compound & symmetry & method & formation energy from the elements [eV per atom] \\
\hline
ZrScN₂ & #164 & DFT-r2SCAN & -2.08 \\
Al₉Mg₅YC₁₀ & #1 & DFT-HSE06 & -0.14 \\